MgLaIrGe2 (I-4m2)
functional: PBEsol
lowest optical phonon frequency at Γ (imaginary shown as negative): 91.96 cm⁻¹

Sr6Sb3O2 (I4/mmm, No. 139)
functional: PBEsol
lowest optical phonon frequency at Γ (imaginary shown as negative): 39.54 cm⁻¹

Zn3LaCa2 (P4/mmm, No. 123)
functional: PET-MAD-S 1.6 (machine-learned potential)
lowest optical phonon frequency at Γ (imaginary shown as negative): 66.29 cm⁻¹

Sn2RhZnSr (P4/nmm, No. 129)
functional: MACE-MPA-0 (machine-learned potential)
lowest optical phonon frequency at Γ (imaginary shown as negative): 32.42 cm⁻¹

Ni3Sc2Y (P4/mmm, No. 123)
functional: PET-OMat-S (machine-learned potential)
lowest optical phonon frequency at Γ (imaginary shown as negative): 77.39 cm⁻¹

Pt7V (I4/mmm, No. 139)
functional: PET-OMat-S (machine-learned potential)
lowest optical phonon frequency at Γ (imaginary shown as negative): 78.43 cm⁻¹

NiIr4Mo5 (P4/mmm, No. 123)
functional: SevenNet-0 (machine-learned potential)
lowest optical phonon frequency at Γ (imaginary shown as negative): 36.20 cm⁻¹

Ni4Co4Mn (I4/mmm, No. 139)
functional: r²SCAN
lowest optical phonon frequency at Γ (imaginary shown as negative): 159.8 cm⁻¹

PdLiRbF6 (P312, No. 149)
functional: WC
lowest optical phonon frequency at Γ (imaginary shown as negative): 59.15 cm⁻¹

Ba4Au3 (R-3m)
functional: PET-OMat-S (machine-learned potential)
lowest optical phonon frequency at Γ (imaginary shown as negative): 37.52 cm⁻¹

IrTa4 (I4/m, No. 87)
functional: PET-MAD-S 1.6 (machine-learned potential)
lowest optical phonon frequency at Γ (imaginary shown as negative): 79.62 cm⁻¹

ordered Sn0.75Ge0.25SSe (Pm, No. 6)
functional: rVV10
lowest optical phonon frequency at Γ (imaginary shown as negative): 37.51 cm⁻¹

MnK2H6 (Fm-3m, No. 225)
functional: PBEsol
lowest optical phonon frequency at Γ (imaginary shown as negative): 112.5 cm⁻¹

Ag4YLa5 (P4/mmm, No. 123)
functional: SevenNet-0 (machine-learned potential)
lowest optical phonon frequency at Γ (imaginary shown as negative): 16.06 cm⁻¹

AlCuAg2Sc4 (R-3m, No. 166)
functional: PET-OMat-S (machine-learned potential)
lowest optical phonon frequency at Γ (imaginary shown as negative): 66.52 cm⁻¹

AgLaOSe (P4/nmm, No. 129)
functional: MACE-MPA-0 (machine-learned potential)
lowest optical phonon frequency at Γ (imaginary shown as negative): 39.92 cm⁻¹